Simulation summary

With DFT (r2SCAN), we obtain for a Ga atom (bonded to 4 O; 3.77 Å from the defect) at interstitial H (charge +1; as a hydroxyl; nearest metals Zn at 2.6 Å, In at 2.6 Å, In at 2.7 Å, Zn at 2.9 Å and Zn at 3.1 Å) in low-density amorphous InGaZnO₄ (5.24 g/cm³) (remark: such values missed their lab check; a learned potential made the glass) a NQCC C_Q for Ga-71 of 22.3 MHz and an asymmetry η_Q of the quadrupole coupling tensor of 0.82.
With HSE06 on r²SCAN geometries, we obtain for a Ga atom (bonded to 4 O; 2.52 Å from the defect) at interstitial H (charge -1; as a hydroxyl; nearest metals Ga at 2.5 Å, Ga at 2.6 Å, Ga at 2.9 Å, Ga at 3.0 Å and Zn at 3.2 Å) in amorphous multicomponent oxide with In, Ga and Zn cations in a mole ratio of 1:2:1 (remark: such values missed their lab check; a learned potential made the glass; metals trap two of the electrons, and in HSE06 such forms are almost never as stable as charge +1) a NQCC C_Q for Ga-71 of 17.6 MHz.
With LAK on r²SCAN geometries, we obtain for a Ga atom (with a share of the trapped electrons; neighbours O at 1.87, 1.94 and 2.11 Å; nearest metal Zn at 2.33 Å; 1.09 Å from the defect) at an O vacancy holding one H (charge -1; as H on metal; the missing O was bonded to 2 In and 1 Zn; nearest metals Ga at 1.1 Å, Zn at 1.8 Å, Zn at 2.0 Å, In at 3.3 Å and Zn at 3.4 Å) in amorphous multicomponent oxide with In, Ga and Zn cations in a mole ratio of 3:1:1 (remark: such values missed their lab check; a learned potential made the glass; it may ionize in a larger cell; metals trap two of the electrons, and in HSE06 such forms are almost never as stable as charge +1; the sign means little, as η is near 1) a NQCC C_Q for Ga-71 of 36.3 MHz and an asymmetry η_Q of the quadrupole coupling tensor of 0.99.
Calculations on a Ga atom (bonded to 5 O; 3.95 Å from the defect) at an O vacancy holding two H (charge +2; as one H on metal and a hydroxyl; the missing O was bonded to 3 In and 1 Zn; nearest metals Zn at 1.8 Å, In at 2.1 Å, In at 2.4 Å, In at 2.4 Å and Ga at 3.8 Å) in amorphous multicomponent oxide with In, Ga and Zn cations in a mole ratio of 2:1:1 with HSE06 on r²SCAN geometries (remark: such values missed their lab check; a learned potential made the glass) yield a NQCC C_Q for Ga-71 of 19.3 MHz.